- near-interfacial V_O defect with one H atom added, a-SiO2 on a-InGaZnO4, 2.2 Å into the a-InGaZnO4 from interface 1: HISS (remark: one site in one model; shallow levels aren't counted; the passivant doesn't stay bonded at the defect; includes a wider rearrangement of the stack; its depth differs with its charge) stable charge with the Fermi level at the VBM of amorphous InGaZnO4 3 e, stable charge with the Fermi level at the CBM of amorphous InGaZnO4 1 e